Computed values

1. PdAgF4 (space group C2/m, no. 12): AM05 average DOS within approximately ±0.2 eV of the Fermi level 0.433 states/eV per atom
2. TiVO3 (space group Pm-3m, no. 221): SCAN (remark: not the ground state) magnetic moment 0.6 Bohr magnetons per atom
3. LaPdPtGe2 (space group C2): MACE-MPA-0 (machine-learned potential) (remark: doubtful: it relaxed to a cell whose proportions differ from the given one's by over 8%) isotropic shear modulus μ (Hill approximation) 29.63 GPa, E_Hill 80.57 GPa, largest normal-mode wavenumber at the simulation cell's Brillouin-zone center 191.3 cm⁻¹, ΔE vs. I-4m2 order 4.061 meV atom⁻¹, Poisson's ratio (Hill) 0.360, isotropic aggregate VP 3.701 km s⁻¹
4. Mg2GdPd (space group I4/mmm): HSE06 isotropic aggregate VP 3.353 km s⁻¹, aggregate shear-wave velocity VS 1.112 km s⁻¹, Debye temperature from elastic constants 136.8 K